With DFT-HSE06, we obtain for an O vacancy near the interface of amorphous La2O3 on amorphous HfO2 (2.2 Å into the amorphous HfO2 from interface 2, at a site bonded to 4 Hf) (remark: one site in one model; a metastable level; the glass itself may hold the carrier; this method missed its lab check; includes rebonding) a vertical charge transition level above the VBM of amorphous La₂O₃ (charge -1 → -2) of 4.93 eV, a Franck-Condon shift in the final state of the -1 → -2 charge transition of 0.86 eV, a vertical charge transition level above the VBM of amorphous La₂O₃ (charge -2 → -1) of 2.88 eV, a Franck-Condon shift in the final state of the -2 → -1 charge transition of 1.20 eV and an offset ΔQ of the potential energy minima in the configuration coordinate diagram, -1/-2 of 13.2 amu^½ Å.